Pd3Nd2Sb4 (P21/m, no. 11) by r²SCAN+rVV10 -> density 8.73 g/cm³, energy above competing phases 24 meV/atom, states at Fermi level 0.43 per eV per atom
RaCN2 (I4/mcm) by r²SCAN -> bulk modulus 58 GPa
Al2Ru3Cr (P-3m1, no. 164), (10-13)-oriented surface by r²SCAN -> work function 4.69 eV
TaAgSb2S6 (P-1, no. 2) by r²SCAN+rVV10 -> volume 23.5 Å³/atom